HfSiO$_{4}$ in non-crystalline form, reaction Hf-O + NH3 → Hf-NH2 + H-O of one molecule with one Hf-O bond, at one representative 2.11 Å Hf–O bond, attacked Hf coordinated by 6 O, leaving O by 1 Si and 2 Hf at 92° and 135° to that bond by r2SCAN+rVV10 (remark: this method missed its lab check on reaction energies; a learned potential made the glass; other bonds change too; the search is unsure in glasses with a metal; the attacked bond doesn't fully break) => Gibbs free energy of reaction at 25 °C with each gas at 1 bar 1.88 eV, Gibbs free energy of reaction at 400 °C with each gas at 1 bar 2.54 eV, Gibbs free energy of reaction at 900 °C with each gas at 1 bar 3.37 eV
gas-phase EI fragmentation pathway RuH(PF$_{3}$)$_{2}$ + e⁻ → [RuH(PF$_{3}$)]⁺ + PF$_{3}$ + 2e⁻ by PBE0-D3(BJ)//ωB97X-D3(BJ) (remark: not checked against measurements) => thermodynamic energy threshold E$_{thr}$ at 0 K 9.48 eV
H-terminated Si(001)-(2×1) under −1.5% biaxial strain, reaction H* + H* → H2(g) (recombinative desorption) with one atom from each of two neighbouring top atoms that aren't dimerised (SiH-H and SiH-H), 2.29 nm² supercell by r2SCAN+rVV10 => TS distance between the two H atoms that become bonded 0.88 Å, TS bond length of the shorter of the two Si–H bonds that are cleaved 1.78 Å, R(Si-H) in the transition-state geometry, longer of the two bonds broken 2.22 Å, lower bound on the size of the imaginary frequency along the reaction coordinate at the TS 1059 cm-1
tetragonal (P42/nmc) ZrO2 with La on 3.12% of the cation sites, Y on 3.12% of the cation sites and compensating vacancies on 1.56% of the O sites, stress-free, one quasi-random Zr30LaYO63 cell by GGA-PBEsol (remark: the same calculation in r2SCAN+rVV10 missed its lab check) => relative energy with respect to the ferroelectric Pca2_1 phase 1.9 meV per formula unit